r2SCAN+rVV10 run on CsSmGeSe4 [P212121] finished: electron density-of-states effective mass = 2.6 m0, CB effective density of states at room temperature = 1.1e+20 cm⁻³, gap to the next-higher conduction band = 0.00 eV, hole effective mass = 0.77 m0, m_dh* = 1.7 m0, 300 K effective density of valence-band states N_V = 5.4e+19 cm⁻³
r2SCAN+U run on G-type cerium disilicate finished: electron density-of-states effective mass = 20 m0, CB effective density of states at room temperature = 2.3e+21 cm⁻³, energy of the next same-spin conduction band above the lowest conduction band = 0.00 eV, energy of the opposite-spin conduction band minimum above the CBM = 0.83 eV, m_dh* = 29 m0, 300 K effective density of valence-band states N_V = 3.9e+21 cm⁻³
r2SCAN+U run on Co2P2O7·2H2O [No. 14] finished: electron density-of-states effective mass = 22 m0, CB effective density of states at room temperature = 2.6e+21 cm⁻³, energy of the next same-spin conduction band above the lowest conduction band = 0.00 eV, m_dh* = 17 m0, 300 K effective density of valence-band states N_V = 1.7e+21 cm⁻³, splitting between the top valence band and the next same-spin band = 0.00 eV
r2SCAN+U run on KCeMo2O8 [P-3m1] finished: electron density-of-states effective mass = 3.8 m0, CB effective density of states at room temperature = 1.8e+20 cm⁻³, energy of the next same-spin conduction band above the lowest conduction band = 0.00 eV, energy of the opposite-spin conduction band minimum above the CBM = 0.04 eV, m_dh* = 28 m0, 300 K effective density of valence-band states N_V = 3.6e+21 cm⁻³
r2SCAN+rVV10 run on intermetallic Rb2LiAlBi2 [No. 72] finished: electron density-of-states effective mass = 0.11 m0, CB effective density of states at room temperature = 9.8e+17 cm⁻³, gap to the next-higher conduction band = 0.23 eV, hole effective mass = 0.78 m0, m_dh* = 1.7 m0, 300 K effective density of valence-band states N_V = 5.3e+19 cm⁻³
r2SCAN+rVV10 run on lanthanum gold antimonide (La3Au3Sb4) [No. 220] finished: electron density-of-states effective mass = 0.52 m0, CB effective density of states at room temperature = 9.5e+18 cm⁻³, gap to the next-higher conduction band = 0.00 eV, hole effective mass = 1.4 m0, m_dh* = 6.3 m0, 300 K effective density of valence-band states N_V = 3.9e+20 cm⁻³
r2SCAN+rVV10 run on silver aluminum selenide (Ag3AlSe3) [No. 14] finished: electron density-of-states effective mass = 0.29 m0, CB effective density of states at room temperature = 3.9e+18 cm⁻³, gap to the next-higher conduction band = 0.68 eV, hole effective mass = 0.66 m0, m_dh* = 1.1 m0, 300 K effective density of valence-band states N_V = 2.7e+19 cm⁻³
r2SCAN+rVV10 run on CeTl2GeSe4 [No. 10] finished: electron density-of-states effective mass = 19 m0, CB effective density of states at room temperature = 2.1e+21 cm⁻³, gap to the next-higher conduction band = 0.00 eV, hole effective mass = 0.60 m0, m_dh* = 1.5 m0, 300 K effective density of valence-band states N_V = 4.6e+19 cm⁻³
r2SCAN+U run on V2O3 [P1] finished: electron density-of-states effective mass = 16 m0, CB effective density of states at room temperature = 1.6e+21 cm⁻³, energy of the next same-spin conduction band above the lowest conduction band = 0.18 eV, hole effective mass = 14 m0, m_dh* = 13 m0, 300 K effective density of valence-band states N_V = 1.1e+21 cm⁻³
r²SCAN run on Ba2Cu2PtO6 [R-3m] finished: electron density-of-states effective mass = 4.7 m0, CB effective density of states at room temperature = 2.6e+20 cm⁻³, energy of the next same-spin conduction band above the lowest conduction band = 0.14 eV, hole effective mass = 5.9 m0, m_dh* = 9.3 m0, 300 K effective density of valence-band states N_V = 7.1e+20 cm⁻³
r2SCAN+rVV10 run on potassium magnesium zirconium selenide (K2MgZrSe4) [No. 10] finished: electron density-of-states effective mass = 1.2 m0, CB effective density of states at room temperature = 3.3e+19 cm⁻³, gap to the next-higher conduction band = 1.05 eV, hole effective mass = 0.90 m0, m_dh* = 2.1 m0, 300 K effective density of valence-band states N_V = 7.9e+19 cm⁻³
r²SCAN run on rubidium silver rhenium oxide (RbAgRe2O8) [No. 12] finished: electron density-of-states effective mass = 5.6 m0, CB effective density of states at room temperature = 3.3e+20 cm⁻³, gap to the next-higher conduction band = 0.28 eV, hole effective mass = 12 m0, m_dh* = 15 m0, 300 K effective density of valence-band states N_V = 1.5e+21 cm⁻³